Computed values

| formula | space group | system | method | lowest optical phonon frequency at Γ (imaginary shown as negative) [cm-1] |
|---|---|---|---|---|
| RbCaInP2 | P-4m2 | (001) in-plane biaxial strain of -2.4% | DFT-PBEsol | 49.08 |
| InAlPSb | P3m1 | (11-20) in-plane biaxial strain of +1.5% | PET-OMAD-S (machine-learned potential) | 48.38 |
| alpha-Pt2Si | - | (110) in-plane biaxial strain of +1.2% | DFT-PBEsol | 127.5 |
| Be | P6_3/mmc | - | revPBE | 457.9 |
| hcp Mg | P6_3/mmc | (11-20) biaxial strain, ε∥ = -2.4%, ε⊥ = 0 | DFT-PBEsol | 133.9 |
| PdNiSi2 | P4mm | - | DFT (LDA) | 153.2 |
| Ge3Si5 | Pmm2 | - | GFN1-xTB (tight binding) | 80.20 |
| WSeTe | P-6m2 | (0001) in-plane biaxial strain of +1.5% | DFT (LDA) | 24.79 |
| YSc7N8 | P4/mmm | - | PET-OMat-S (machine-learned potential) | 96.11 |
| RuCo2NiSi8 | C2/m | - | SevenNet-0 (machine-learned potential) | -38.23 |
| Ta6CN5 | P2/m | - | PET-MAD-S 1.6 (machine-learned potential) | -242.7 |
| TiSSe | P3m1 | - | optB88-vdW | 119.3 |